DFT results

At the DFT-r2SCAN level, monoclinic VHf₂Te₆ in C2/m, #12 (remark: doubtful: it includes the strain energy of another functional's geometry) shows a heat of formation of -0.79 eV per atom.
According to DFT-r2SCAN, the neutral Ge vacancy (site 1 of 2) in tetragonal ordered Sn₀.₁Ge₀.₃Si₀.₆ in I-4m2, #119 (30-atom host supercell, chemical potentials taken from the elemental phases) has a formation enthalpy of 3.90 eV.
According to r2SCAN+SOC, hexagonal ZnCaGe(10-10) in P-62m, #189 (thickness t = 17.9 Å) has a near-Fermi-level density of states (DOS, window half-width ≈ 0.2 eV) of 0.172 states/eV per atom.
At the r2SCAN+rVV10 level, a sheet of CoSb2F12 in P-1 (2 layers) shows a cleavage energy Ecl of 0.30 J/m^2.
At the DFT-PBEsol level, monoclinic ZnCd₂PbSe₄(010) in Cm, #8 (thickness t = 10.6 Å) shows a surface energy of 0.20 J/m^2.
At the TM level, orthorhombic Ir₃Cr(001) in Pmmn, #59 (thickness t = 9.3 Å) shows a near-Fermi-level density of states (DOS, window half-width ≈ 0.2 eV) of 1.363 states/eV per atom.
At the DFT-PBEsol level, Hg substituting for Zn in Mg3Pt4Zn in C2/m (1 in 4) shows an energy of substitution of 1.02 eV.
According to r2SCAN+D3(BJ), a freestanding sheet of monoclinic ScTeSe₄ in C2/m, #12 (layer count 2) has a mean nearest-neighbour distance of 2.701 Å, a thickness t measured between outermost atomic centres of 9.204 Å and a mean interlayer distance of 5.951 Å.
At the DFT-r2SCAN level, cubic InRhNbLi in F-43m, #216 shows an arithmetic mean of the Voigt and Reuss shear moduli of 69.92 GPa, a VRH Young's modulus of 181.4 GPa, a C11 of 212.1 GPa, a C12 of 117.9 GPa, a C44 of 91.13 GPa and a ν (Hill average) of 0.297.
According to rVV10, a freestanding sheet of rhombohedral aluminium chloride in R-3, #148 (layer count 3) (remark: doubtful) has a directionally averaged hole effective mass (harmonic mean) of 2.142 m_e.
According to DFT-r2SCAN, an O substitutional on F (4-fold site) in tetragonal Pb₂CsF₅ in I4/mmm, #139 (1 out of 20) (remark: doubtful: the moment doesn't fit the electron count, so bands are partly filled on this k-mesh) has a net magnetic moment of the simulation cell (spin only) of 0.778 μB and a max. atomic spin moment ms of 0.381 μB.
According to SevenNet-l3i5 (machine-learned potential), tetragonal GaZn₂Hf₂ in P4/mbm, #127 has a C44 of 59.26 GPa and a ν (Hill average) of 0.385.
According to vdW-DF2, orthorhombic ordered In₀.₈Al₀.₂As₀.₂Sb₀.₈(100) in Imm2, #44 (thickness t = 9.0 Å) has an EA of 4.37 eV.
According to SG4, monoclinic LaTeO₄F(010) in C2/m, #12 (thickness t = 7.6 Å) has an EA of 3.94 eV.
According to PET-OMat-S (machine-learned potential), neutral interstitial Y in monoclinic Fe₂ScYCGe₂ in Cm, #8 (28-atom host supercell, chemical potentials taken from the elemental phases) has a formation enthalpy of 3.82 eV.
At the DFT-PBEsol level, a (010) slab of ordered Mg₀.₂Cd₀.₈Se (parent-cubic {110} orientation, thickness of about 9 Å, with replacement of the outermost selenium by tellurium) shows an EA of 3.92 eV.
According to r2SCAN+rVV10, P substituting for S (site 3 of 5) in MgPb2Sn2S5 in R3m (1 in 15) has an energy of substitution of 1.77 eV.
According to DFT-HSE06, the (110) surface of Zr3Pd5 in P4/mmm (7.3 Å film) (remark: doubtful: it includes the strain energy of another functional's geometry) has a surface energy of 1.54 J/m^2.
At the DFT-HSE06 level, the neutral C vacancy in trigonal V₂Nb₄CN₅ in P3m1, #156 (48-atom host supercell, chemical potentials taken from the elemental phases) (remark: doubtful: it includes the strain energy of another functional's geometry) shows a formation enthalpy of 1.56 eV.
According to DFT-HSE06, tetragonal PdLaSb₂(100) in P4/nmm, #129 (thickness t = 9.0 Å) has a near-Fermi-level density of states (DOS, window half-width ≈ 0.2 eV) of 0.543 states/eV per atom.
According to DFT-r2SCAN, Ag4Cu in P4/mmm has a length of lattice vector a of 2.890 Å, a lattice parameter c of 19.31 Å, a D_calc of 10.20 g/cm^3, a mean nearest-neighbour distance of 2.782 Å and a minimum nearest-neighbour distance of 2.671 Å.
At the r2SCAN+D3(BJ) level, orthorhombic PdRu₃Zr₂Si₃(010) in Amm2, #38 (thickness t = 16.3 Å) shows a work function φ of 3.73 eV.
According to DFT-HSE06, tetragonal Cu₂NbZr₃(110) in P4/mmm, #123 (thickness t = 9.3 Å) has a calculated band-gap energy of 0.00 eV.
According to HSE12+SOC, tetragonal CuBaSi(100) in P4/nmm, #129 (thickness t = 10.4 Å) has a calculated band-gap energy of 0.00 eV.
According to AM05, cubic aluminum niobate in F-43m, #216 has a calculated largest spacing between adjacent energy levels near the Fermi level of 4.958 eV and a calculated HOMO-LUMO gap of 4.958 eV.
At the DFT-r2SCAN level, hexagonal Zn₃Mg₄(10-11) in P6₃/m, #176 (thickness t = 7.7 Å) shows a mean nearest-neighbour distance of 2.672 Å, a film thickness (nucleus to nucleus) of 7.007 Å and a minimum nearest-neighbour distance of 2.540 Å.
At the DFT-r2SCAN level, a P substitutional on In in cubic indium nitride (1 out of 16) (remark: doubtful) shows an energy of substitution of 0.26 eV.
At the DFT-r2SCAN level, the (110) surface of Nb3In in P4/mmm (7.2 Å film) shows a mean nearest-neighbour distance of 2.797 Å, a film thickness (nucleus to nucleus) of 5.362 Å and a minimum nearest-neighbour distance of 2.685 Å.
According to DFT-r2SCAN, neutral Ti on the Al site in monoclinic Ta₂AlTiC₄ in P2/m, #10 (supercell size: 32 atoms) has an average outward relaxation of the first-neighbor shell around the defect of 0.011 Å and a maximum host-atom displacement of 0.022 Å.
According to PBEsol+D3(BJ), neutral interstitial Zn in tetragonal ordered Mg₀.₃₇₅Cd₀.₃₇₅Zn₀.₂₅S in P-4, #81 (32-atom host supercell, chemical potentials taken from the elemental phases) (remark: doubtful: it includes the strain energy of another functional's geometry) has a formation enthalpy of 2.28 eV.
At the PBE0+SOC level, Cs4BeAsP in R3m shows an arithmetic mean of the Voigt and Reuss shear moduli of 6.38 GPa, a VRH Young's modulus of 16.61 GPa, a maximum zone-centre phonon frequency ω_max of the modelled cell of 820.7 1/cm, an excess enthalpy over a mechanical mixture of R-3m Cs₄BeP₂ and R-3m Cs₄BeAs₂ of 0.344 meV atom⁻¹, a ν (Hill average) of 0.303 and a longitudinal sound velocity vl (polycrystalline) of 2.490 km/s.
According to PET-OMat-S (machine-learned potential), orthorhombic SnAg₂Te₃ in Cmc2₁, #36 has a lowest zone-center optical phonon frequency (negative if imaginary) of 19.54 1/cm.